Crystal & Space group & System & Functional & Remark & Defect formation enthalpy ΔHf [eV] \\
\hline
ordered SnSi1.5Ge0.5C2 & Cm, no. 8 & Ge_Si (q = 0) defect (next to 2 C), supercell size: 30 atoms, reference: pure elements & optB88-vdW & doubtful: it includes the strain energy of another functional's geometry & 0.86 \\
Ga4Se3S & P3m1 & neutral Ga interstitial, 32-atom cell, from the pure elements & DFT (LDA) & doubtful: it includes the strain energy of another functional's geometry & 1.21 \\
Nb2C & Pnma, no. 62 & Nb_i (q = 0) defect, 24-atom simulation cell, C-rich chemical potentials & PET-OMat-S (machine-learned potential) & - & 7.13 \\
Ge2SiN4 & Pm & neutral Ge vacancy (site 4 of 4), 28-atom cell, from the pure elements & DFT (PBEsol) & - & 9.27 \\
perovskite CdCsF3 & - & V_Cs (q = 0) defect, supercell size: 40 atoms, reference: pure elements & PET-OMat-S+D3(BJ) (machine-learned potential) & - & 5.73 \\
ordered In0.6Ga0.4P0.6Sb0.4 & Cm, no. 8 & In_Ga (q = 0) defect (site 1 of 2), supercell size: 30 atoms, reference: pure elements & PET-OMat-S (machine-learned potential) & - & -0.01 \\
Pt6Ge2Si & P31m, no. 157 & V_Ge (q = 0) defect, supercell size: 27 atoms, reference: pure elements & SevenNet-l3i5 (machine-learned potential) & - & 1.64 \\
ordered HfS0.5SeTe0.5 & P3m1, no. 156 & Te_i (q = 0) defect, supercell size: 24 atoms, reference: pure elements & RPBE & doubtful: it includes the strain energy of another functional's geometry & 3.30 \\
In5P4Sb & Cm & neutral P vacancy (site 1 of 4), 30-atom cell, from the pure elements & DFT (PBE) & - & 2.31 \\
Nb2CSn MAX phase & P63/mmc, no. 194 & V_Nb (q = 0) defect, supercell size: 32 atoms, reference: pure elements & DFT (PBE) & doubtful: it includes the strain energy of another functional's geometry & 2.37 \\
rock-salt SrO & Fm-3m, no. 225 & Sr_i (q = 0) defect, 32-atom simulation cell, Sr-rich chemical potentials & DFT (PBE) & doubtful: it includes the strain energy of another functional's geometry & 7.37 \\
ordered Sb2Se0.5Te2.5 & P1, no. 1 & V_Te (q = 0) defect (site 5 of 5), supercell size: 30 atoms, reference: pure elements & DFT (PBEsol) & doubtful: it includes the strain energy of another functional's geometry & 1.71 \\